## Co₂VSi (space group Fm3̄m), (211) slab
DFT (r2SCAN) results
work function: 4.30 eV

## Ag₅Cd₃MnAlGe₂Te₆Se₆ (space group P1)
hybrid DFT (HSE06) results
calculated VBM–CBM gap: 0.81 eV

## Sr₃LaH₉ (space group Pm3̄m)
DFT (r2SCAN) results
bulk modulus B: 43 GPa

## ZnSeO₃ (space group Pnma)
hybrid DFT (HSE06) results
calculated VBM–CBM gap: 5.20 eV

## Na3MnO4 (space group Pmn21), (110) surface
DFT (r2SCAN) results
surface formation energy: 0.40 J/m2

## tetragonal BaTiO3 (space group P4mm)
hybrid DFT (HSE06) results
calculated E_g (direct): 3.89 eV
calculated band gap with SOC: 3.37 eV
mass density: 6.00 g/cm3
energy above the lowest-energy combination of other phases: -26 meV atom⁻¹
expt.: smallest direct gap = 3.13 eV (tetragonal, single crystal, 298 K, from k^2 extrapolation, optical absorption edge), band gap = 3.3 eV (tetragonal), density = 6.04 g/cm³

## NaCdInI₂Br₂ (space group Pnma)
the study of doping limits (r2SCAN, against HSE06's band edges) results
n-type doping limit below the conduction band minimum: 1.10 eV

## Zr₂CoRu (space group Fm3̄m)
DFT (r2SCAN) results
cell volume per atom: 17.0 Å^3/atom

## BiCu2SbS4 (space group Pmn21)
the RPA on parting layers (on PBEsol's orbitals, with r2SCAN+rVV10's spacing and relaxation) results
E_exf (RPA): 57.6 meV/Å^2

## SiB4CP4 (space group Cm)
r2SCAN+rVV10 results
mass density: 3.03 g/cm3
energy above the lowest-energy combination of other phases: 52 meV atom⁻¹
atomisation energy per atom: 5.60 eV atom⁻¹

## La₂NiHfO₆ (space group P2₁/c)
r2SCAN+U results
cell volume per atom: 13.1 Å^3/atom

## Sc₂CoAs (space group Pmmn)
DFT (r2SCAN) results
net magnetic moment μ: 0.00 μB per atom

## Sc₂Ni₆B (space group Fm3̄m)
DFT (r2SCAN) results
remark: another defect is cheaper
lowest energy change on exchanging the positions of two dissimilar atoms: 2.39 eV

## FeHf₂₉N₄₀ (space group C2/m), neutral Va(N), under nitrogen-rich conditions
DFT (r2SCAN) results
ΔE_f: -0.29 eV

## CuAlMo₂O₈ (space group P1̄), (101̄) slab
DFT (r2SCAN) results
E_vac − E_VBM: 6.84 eV

## LiScC (space group F4̄3m)
TASK results
calculated VBM–CBM gap: 1.56 eV

## ordered Na₀.₅Li₂.₅Co₄Al₅ (space group P4mm)
DFT (PBEsol) results
shear modulus: 29 GPa
Young's modulus: 68 GPa

## Ta₂VO₆ (space group P4₂/mnm), (110) slab
DFT (r2SCAN) results
adsorption energy of intact CH₄ (r²SCAN): -0.30 eV

## Ga₂SiO₄ (space group Pna2₁), (011) slab
DFT (r2SCAN) results
surface formation energy: 0.66 J/m2

## Ir₅Be₃Si₂ (space group I4/m)
DFT (r2SCAN) results
shear modulus: 153 GPa
Young's modulus: 390 GPa

## Ta₃C₂ (space group P6₃mc)
DFT (r2SCAN) results
bulk modulus B: 285 GPa

## W₂B (space group I4/mcm)
DFT (r2SCAN) results
shear modulus: 168 GPa
Young's modulus: 435 GPa

## CsY₁₆Ni₁₄Bi₁₄Te₄ (space group Pm)
r2SCAN+rVV10 results
E_form: -0.86 eV atom⁻¹

## BeGa₂SnAs₄ (space group I4̄2m)
DFT (r2SCAN) results
shear modulus: 47 GPa
Young's modulus: 115 GPa